First-principles data

HfFe3Al2 in Cmmm; r²SCAN (remark: doubtful: the cell isn't fully relaxed); magnetization M 0.75 μB per atom